## the reaction Ru(Me-amd)2(CO)2* → Ru(Me-amd)(CO)2* + Me-amd* on Ru(10-11), Me-amd: N,N'-dimethylacetamidinate
r2SCAN+rVV10//rev-vdW-DF2 results
remark: the same calculation in rev-vdW-DF2 missed its lab check; a lower path, on which other bonds change too, may exist
ETS − EIS, with the adsorbed reactant as initial state: 0.21 eV
transition-state energy relative to the gas-phase reactant: -5.95 eV

## CCHC(O)CHCC on Mo(110)
r2SCAN+rVV10//rev-vdW-DF2 results
remark: the same calculation in rev-vdW-DF2 missed its lab check
E_form (ref. CH4(g), H2O(g), H2(g)): 5.52 eV

## a-InGaZnO4 model prepared by cooling at 3 K/ps, Zn atom (bonded to 4 O; 3.80 Å from the defect) at an O vacancy holding one H (charge +1; as H on metal; the missing O was bonded to 2 In and 1 Zn; nearest metals Zn at 1.8 Å, In at 2.1 Å, In at 2.1 Å, Ga at 3.3 Å and Zn at 3.5 Å)
LAK on r2SCAN geometries results
remark: such values missed their lab check; a learned potential made the glass
electric quadrupole interaction constant C_Q(⁶⁷Zn): -21.2 MHz

## beta-Ga2O3 in C2/m, Te on O's site, on the O site with 3 Ga neighbours at a mean 1.91 Å, net spin 0 μB at charge +2 and 1 μB at charge +1
DD-r2SCAN + one-dimensional multiphonon theory with HSE06 coupling results
remark: a lower electronic state was found; one charge is never the lowest (negative U); one vibration describes it poorly; from an extrapolated curve; other routes probably dominate; such values missed their lab check badly, and real capture can be far faster
direct multiphonon electron capture cross-section at 300 K, charge state +2: 2.7e-16 cm²

## the reaction CNH2* → NH2* + C* on Si-terminated HfSi(210) (axes b < c < a)
r2SCAN+rVV10//rev-vdW-DF2 results
remark: not checked against measurements; the surface itself rearranges
reaction energy E_rxn, non-interacting separate adsorbates: 0.37 eV

## cobalt aluminide in Pm-3m, cubic, freestanding NW (wire axis ∥ [110], D = 0.93 nm), 24 atoms per unit cell, composition Al12Co12
DFT-PBEsol results
mean relative bond-length change Δd/d0 on relaxing the ideal bulk-truncated structure: -1.3 %
maximum internuclear distance across the wire: 8.3 Å

## Al2O3 (amorphous), reaction Al-O + CH3OH → Al-OCH3 + H-O of one molecule with one Al-O bond, single representative site, r(Al–O) = 1.77 Å, 5 O on the target Al, 3 Al on the leaving O, angles to the bond 127°/130°, before the molecule is introduced
r2SCAN+rVV10 results
remark: a learned potential made the glass
Bader atomic charge Q of the attacked aluminum centre: 2.50 e
leaving O Bader charge: -1.67 e

## bond-switch-generated a-SiO2 of normal density, one CO2 molecule, lowest-energy solute site in one amorphous cell, centred 2.68 Å from the nearest atom of the solute-free host, minimum solute–host separation r(C–O) = 2.73 Å
rev-vdW-DF2 on r2SCAN+rVV10 geometries results
remark: not checked against measurements; the glass is a bond-switching model
E_sol (vs. free gas, < 0 if bound): -0.41 eV

## clean W(100) surface, one impact of a neutral 15 eV He atom, projectile launched perpendicular to the surface, aimed to miss top-layer tungsten by 0.55 Å and tungsten 1.5 Å deep by 1.49 Å, 0 K substrate, depths taken from the highest host atom, negative above it
r2SCAN molecular dynamics results
remark: one trajectory, not a mean
potential energy gained by the system at time 14.3 fs: 1.87 eV
potential energy gained by the system at time 17 fs: 1.09 eV
potential energy gained by the system at time 22 fs: 0.34 eV
potential energy gained by the system at time 27 fs: 0.21 eV
potential energy gained by the system at time 29.5 fs: 0.20 eV
potential energy gained by the system at time 34.5 fs: 0.22 eV

## the reaction AlFI* → AlF* + I* on Al/Rh-terminated RhAl(110)
harmonic transition-state theory on optB88-vdW//rev-vdW-DF2 results
remark: the same calculation in rev-vdW-DF2 missed its lab check on barriers; DFT didn't follow the whole path
300 °C reverse rate constant per site at unit coverages, log10(k/s⁻¹): 7.1

## the reaction TaNI4* → TaNI3* + I* on N-terminated ε-TaN(10-11)
r2SCAN+rVV10//rev-vdW-DF2 results
remark: the same calculation in rev-vdW-DF2 missed its lab check
ETS − EIS, with the adsorbed reactant as initial state: 0.01 eV

## MeCpH adsorbed on Sc/Si-terminated ScSi(010) (axes c < a < b), MeCpH: 1-methylcyclopentadiene
detailed balance with unit sticking on optB88-vdW//rev-vdW-DF2 results
remark: the same calculation in rev-vdW-DF2 missed its lab check on binding energies
log10 of the desorption rate constant in s⁻¹ at 200 °C: 1.5
log10 of the desorption rate constant in s⁻¹ at 300 °C: 4.4
log10 of the desorption rate constant in s⁻¹ at 400 °C: 6.4

## hydroxylated (-111) surface of monoclinic ZrO2, with 4.5 bridging OH groups per nm², HfCl4 adsorbed on a full inhibitor layer of (dimethylamino)trimethylsilane (bound by SiMe3(NMe2) + H* → SiC3H9* + C2H7N; 3.0 per nm²), less one molecule per cell,, lateral cell area 1.33 nm², under 10 Pa of gas
transition-state theory on HSE06-D3(BJ)//r2SCAN+rVV10 results
remark: not checked against measurements; with estimated vibrations
log10 θeq of the intact molecule at 250 °C, neglecting reactions: 0.0

## gaseous BeS, name: beryllium monosulfide
ωB97X-D3(BJ) results
Be–S separation: 1.735 Å

## gaseous AlH2(iPr), name: dihydrido(isopropyl)aluminium
CCSD(T)//ωB97X-D3(BJ) results
VIE: 9.47 eV
adiabatic ionization potential: 8.48 eV

## Ni_W point defect in suspended monolayer 2H-WSe2
DFT-HSE06 results
remark: a hybrid suits the metal reservoir poorly; a lower bound, as the guest's own compounds aren't counted; not checked against measurements
formation energy of the neutral defect under W-rich conditions, with μ_Ni referenced to fcc Ni: 3.68 eV
formation energy of the neutral defect under Se-rich conditions, with μ_Ni referenced to fcc Ni: 1.73 eV

## amorphous HfO2 with 6.7 OH/nm², reaction O-H* + HfCp2Me2 → O-Hf(C5H5)Me2* + CpH (HfCp2Me2 = bis(cyclopentadienyl)dimethylhafnium) at a full inhibitor layer of (dimethylamino)trimethylsilane (bound by SiMe3(NMe2) + H* → SiC3H9* + C2H7N; 2.5 per nm²), less one molecule per cell,, 1.19 nm² supercell
ωB97M-V//r2SCAN+rVV10 results
remark: not checked against measurements; one patch of a glass that a learned potential made
reaction energy from the separated reactants to the adsorbed products: -1.28 eV
ΔE, separated reactants → separated products: -0.82 eV

## Ti(C2H5)(CH3)Cl2 on the γ-TiAl(110) surface terminated by Al
rev-vdW-DF2 results
remark: this method missed its lab check
energy of formation from Ti(s), CH4(g), HCl(g) and H2(g): -2.56 eV

## the aqueous cleavage of the Si-O bond of SiF3-OB(OH)3⁻ (a cluster model of borosilicate glass) by water (helped by H3PO4), 3 further explicit waters, etchant at 1 mol/L, an alternative to the lowest path found, associative path
ωB97M-V/C-PCM//B3LYP-D4 results
remark: this method missed its lab check; rough, as a constrained structure stands in for a saddle
maximum Gibbs energy rise from the reactants or any minimum to a later transition state at 25 °C: 38.9 kJ mol⁻¹

## reaction COS(g) + e⁻ → CS⁻(g) + O(g)
B2GP-PLYP-D3(BJ)//ωB97X-D3(BJ) results
remark: not checked against measurements
Eth (thermochemical, 0 K): 6.93 eV

## Al7BN8 in Cm, monoclinic, Be_B center, alloy with an ordered atomic arrangement
DD-RSH-CAM results
remark: a lower state may be missing; a further charge may be stable; this method missed its lab check
lower limit of the stable charge states: -1 e

## isolated S⁰–Zn⁰ atom pair, lowest electronic state found, head-on collision, vs. center-of-mass energy
scalar-relativistic CCSD(T) results
remark: not checked against measurements
minimum internuclear distance at a collision energy of 1000 eV: 0.4881 Å
minimum internuclear distance at a collision energy of 3000 eV: 0.3251 Å

## the gas-phase dissociative electron attachment e⁻ + InMeF2 → InF2⁻ + CH3
ωB97M-V//ωB97X-D3(BJ) results
remark: not checked against measurements
Eth (thermochemical, 0 K): -0.42 eV

## gaseous InMe2(NH2), name: amidodimethylindium
binary-encounter-Bethe (BEB) theory on Hartree-Fock orbitals with an ωB97M-V threshold results
remark: not checked against measurements
electron collisional ionisation rate coefficient in a Maxwellian plasma with kT_e = 2 eV: 5.7e-16 m³/s
electron collisional ionisation rate coefficient in a Maxwellian plasma with kT_e = 3 eV: 3.7e-15 m³/s
electron collisional ionisation rate coefficient in a Maxwellian plasma with kT_e = 5 eV: 2.1e-14 m³/s
electron collisional ionisation rate coefficient in a Maxwellian plasma with kT_e = 10 eV: 9.7e-14 m³/s

## Y/Al co-doped CaTiO3 perovskite (4 Y replacing Ca and 4 Al replacing Ti per 8 f.u.), single SQS, zero stress, space group P1, pseudocubic axes with a ≤ b ≤ c
DFT (LDA) results
remark: the same calculation in PBEsol on the r2SCAN+rVV10 structure missed its lab check
optical dielectric constant ε_opt (E ∥ a): 5.03
ε∞ along b: 5.02
optical permittivity ε∞ along c: 5.07

## the CsCl-type RuAl(110) / about 10 Å of melt-quenched Ta2N / CsCl-type RuAl(110) junction, the lowest in energy of 3 small samples, listed from the bottom up, close-packed rows parallel
DFT-r2SCAN results
remark: this method missed its lab check; a learned potential made the glass; the film has at least partly crystallized; it has moments that may be an artifact
W_sep (rigid) at the weakest rigid cut: 4.26 J/m2
relaxed work of separation at the weakest unrelaxed cut: 4.08 J/m2
rigid work of separation (between the lower RuAl and the Ta2N): 5.41 J/m²
rigid work of separation (between the Ta2N and the upper RuAl): 4.97 J/m²

## a-Si:H (10% H, H12Si108 cell), one H2O molecule, transition state with a closest contact of 1.57 Å between two H atoms, at the bottleneck of one cell, centered 0.65 Å from the nearest atom of the glass before insertion
r2SCAN+rVV10 results
remark: a learned potential made the glass; for the intact gas, which may also react with the glass; what the saddle joins is unconfirmed
7th highest guest harmonic frequency in the frozen-host approximation: 350 1/cm
8th highest guest harmonic frequency in the frozen-host approximation: 260 1/cm

## h-BN on monolayer MoS2, N atom (bonded to 3 B at 1.44 Å; 1.8 Å into the h-BN from the interface) in a stack
PBEsol ΔSCF on HSE06+D3(BJ) geometries results
remark: atoms' shifts narrowly missed their lab check; one small model of the interface
core-level N 1s binding-energy shift (relative to the mean line inside the h-BN): -0.08 eV
initial-state part of the N 1s shift (relative to the mean line inside the h-BN): 0.01 eV
final-state (screening) part of the N 1s shift (relative to the mean line inside the h-BN): -0.09 eV

## amorphous mixed oxide of indium, gallium and zinc in the atomic proportions 3:2:1, O atom (bonded to 2 In, 1 Ga and 1 Zn at 2.02 to 2.18 Å), quenched, defect-free, sample ID 2
r2SCAN with semicore states results
remark: such values missed their lab check; a learned potential made the glass
¹⁷O C_Q: -2.96 MHz

## Pt in Fm-3m, free-standing 1.25 nm diameter [111] nanowire, 55 atoms per repeat
RPBE on rescaled PBEsol geometries results
density of states at the Fermi level: 2.07 states/(eV atom)

## the aqueous conversion of [Ce(C2O4)2(H2O)4]⁻ (dodecahedral, doublet, ligand bound by 4 carboxyl O) to [Ce(C2O4)2(H2O)2]⁻ (trigonal prismatic, doublet, ligand bound by 4 carboxyl O), balanced by liquid water; ligand, in any protonation state: oxalate
ωB97M-V/SMD//B3LYP-D4 with no outer waters results
remark: not checked against measurements
Gibbs energy change under standard-state conditions at 25 °C: 10.1 kJ mol⁻¹

## Ru substituting for one Ta atom at a depth of 3.3 Å in Si-terminated TaSi2(10-12)
RPBE on rescaled rev-vdW-DF2 geometries results
remark: the same calculation in rev-vdW-DF2 missed its lab check on pure metals
substitution energy of Ru for Ta relative to bulk Ru and bulk Ta: 0.37 eV
energy of segregation from the corresponding site 4.2 Å deep to this site (negative if favorable): -0.28 eV